Computed values

HSE06 run on BiSb₃S₆ [P2₁/m], (100)-oriented surface, top layer Sb, then 2 S, Sb and S, from the bulk band edges finished: electron affinity = 4.0 eV
HSE06 run on Sn₂(BF₄)F₃ [Pnma], (001)-oriented surface, top layer Sn, then F, from the bulk band edges finished: electron affinity = 1.8 eV
r²SCAN+U run on BaFe₂(P₂O₇)₂ [P1̄], (001)-oriented surface, top layer half a layer of Ba, then O, from the bulk band edges finished: electron affinity = 5.0 eV
HSE06 run on Sc₃SbO₇ [C222₁], (110)-oriented surface, top layer half a layer of O, then 2 O, O, Sc₂Sb₂, O, 2 O, 2 O and O, from the bulk band edges finished: electron affinity = 2.6 eV